r2SCAN+rVV10 predicts that Li₂USn₃Se₆ (C2/m) has an electron effective mass at 2° from [101] of 5.0 m_0, an electron effective mass along [010] of 7.9 m_0 and an electron effective mass at 4° from [10−1] of 16 m_0.